First-principles data

According to DFT (PBE), GaAl3B2P6 [Cm] has an electron effective mass of 0.34 electron masses.
According to DFT (PBEsol), Ga4Al2P3As3 [P3m1] (+1% uniaxial strain along [11-20], other dimensions held) has an electron effective mass of 0.11 electron masses.
At the DFT (PBE) level, AlScN₂ [R3̄m] (+1% biaxial strain in the (10-10) plane) (remark: doubtful) shows an electron effective mass of 0.37 electron masses.
According to PBE+D3(BJ), B1 SrSe has an electron effective mass of 0.38 electron masses.
According to DFT (PBEsol), AlYO₃ [Imma] (-2% biaxial strain in the (001) plane) has an electron effective mass of 0.78 electron masses.
At the r2SCAN+rVV10 level, Ba2TiSnO6 [P4/mmm] (+2% uniaxial strain along [001]) shows an electron effective mass of 0.39 electron masses.
According to r2SCAN+D3(BJ), 2H delafossite GaCuO₂ has an electron effective mass of 0.49 electron masses.
At the DFT (PBEsol) level, Ge3Si3N8 [Pm] (+1.5% shear strain between [100] and [010]) shows an electron effective mass of 0.38 electron masses.
According to AM05, AlScY₂O₆ [P6̄m2] (on the lattice of La2ScAlO6) has an electron effective mass of 1.04 electron masses.
At the revPBE level, SiGeS4 [P21] shows an electron effective mass of 1.23 electron masses.
According to DFT (LDA), Zn₅Mg₃O₈ [Imm2] (+1.5% biaxial strain in the (010) plane, other dimensions held) has an electron effective mass of 0.22 electron masses.
According to DFT (PBEsol), K3Cl2I [P-6m2] has an electron effective mass of 0.41 electron masses.
According to DFT (PBEsol), GaNaCs₂Cl₆ [P4/mmm] has an electron effective mass of 0.61 electron masses.
At the DFT (PBEsol) level, cubic LaAlO3 [Pm-3m] shows an electron effective mass of 0.52 electron masses.
At the DFT (PBEsol) level, Zn₃Mg₂O₅ [I4̄m2] (+0.75% uniaxial strain along [001]) (remark: doubtful: the differences between the cells may be largely numerical noise or rounding) shows an electron effective mass of 0.24 electron masses.
According to DFT (PBE), marcasite-type FeSe₂ [Pnnm] (remark: doubtful) has an electron effective mass of 1.35 electron masses.
According to DFT (LDA), Mg₂SnPb₂S₅ [R3m] (remark: doubtful: the gap is so narrow that the bands may be inverted) has an electron effective mass of 0.29 electron masses.
At the mBJ level, NiMgO₂ [R3̄m] shows an electron effective mass of 2.40 electron masses.
According to DFT (PBEsol), YSc2Ga2N5 [R-3m] has an electron effective mass of 0.40 electron masses.
Measurements on unstrained SiC (4H, P63mc) find an electron mass of 0.36 m_e (300 K). At the DFT (r2SCAN) level, 4H-SiC [P6₃mc] (-3.6% biaxial strain in the (0001) plane, other dimensions held) shows an electron effective mass of 0.34 electron masses.
At the DFT (LDA) level, SnCl₄ [P2/c] shows an electron effective mass of 0.65 electron masses.
According to DFT (PBE), alpha-GaAsO₄ (+3% biaxial strain in the (11-20) plane, other dimensions held) has an electron effective mass of 0.46 electron masses.
At the rSCAN level, RbCsCl₂ [P4/mmm] shows an electron effective mass of 0.39 electron masses.
According to r2SCAN+D3(BJ), BeBrCl [Ima2] (+2% uniaxial strain along [001], other dimensions held) has an electron effective mass of 0.51 electron masses.
When unstrained WO3 (P21/c) is measured, the electron mass is 0.9 m_e (298 K, approximate value). According to DFT (PBE), WO₃ [Im3̄] (+5.4% shear strain between [001] and [110]) (remark: doubtful) has an electron effective mass of 0.24 electron masses.
When unstrained BP (zincblende, F-43m) is measured, the electron mass is 0.67 m_e (300 K). According to GFN1-xTB (tight binding), BP [P6̄m2] (-2% biaxial strain in the (0001) plane) (remark: doubtful) has an electron effective mass of 0.72 electron masses.
According to WC, Ti₃Si₃N₈ [Pm] (remark: doubtful) has an electron effective mass of 1.25 electron masses.
According to PBE+D3(BJ), SnGeSi₂O₈ [C2] has an electron effective mass of 0.56 electron masses.
At the DFT (LDA) level, CuAu-ordered GaAlAs2 [P-4m2] (remark: doubtful) shows an electron effective mass of 0.14 electron masses.
At the GFN1-xTB (tight binding) level, W₂Se₃S [Cm] (+3% biaxial strain in the (100) plane, other dimensions held) (remark: doubtful) shows an electron effective mass of 0.62 electron masses.
At the DFT (PBEsol) level, GaIn₃O₆ [R3] (-1.2% biaxial strain in the (11-20) plane) shows an electron effective mass of 0.17 electron masses.
According to DFT (PBE), ScIn4AlN6 [Cm] has an electron effective mass of 0.14 electron masses.